At the one-shot HSE06 on r²SCAN+rVV10 orbitals and geometries level, a free-standing (101) film of 8 cation layers cut from polar orthorhombic (Pca21) HfO2 (polar axis c, with 3 HF taken up on each face per 36 Å² cell) (remark: this method missed its lab check; it may have no barrier to the lower form; sensitive to the arrangement of H; only metastable; the k-mesh can miss a band edge) shows an ionisation energy (from the bulk band edge, polarization's positive face) of 7.30 eV and an ionisation energy (from the bulk band edge, polarization's negative face) of 9.36 eV. According to r²SCAN+rVV10, a substrate-free ZrO2 film 3 cation layers thick, cut parallel to the (111) plane of the non-polar Pbcn crystal (pristine surface, indexed using lattice parameters 5.0, 5.6 and 5.2 Å) (remark: not checked against measurements; the Pbcn crystal isn't quite a minimum; the film left that phase as it relaxed, and what it became depends on the search; the k-mesh can miss a band edge) has an ionisation energy (mean of both faces) of 7.14 eV, an electron affinity (mean of both faces) of 2.79 eV and a theoretical band gap (counting any surface states) of 4.35 eV. According to one-shot HSE06 on r²SCAN+rVV10 orbitals and geometries, a free-standing Hf0.5Zr0.5O2 slab (parent phase: tetragonal P42/nmc, orientation: (112), cation layers: 10) (pristine surface, alternating planes of hafnium and zirconium, indexed using lattice parameters 3.6, 3.6 and 5.2 Å) (remark: not checked against measurements; it may have no barrier to the lower form; only metastable; the k-mesh can miss a band edge) has an ionisation energy (mean of both faces) of 7.28 eV, an electron affinity (mean of both faces) of 1.96 eV and a theoretical band gap (counting any surface states) of 5.32 eV.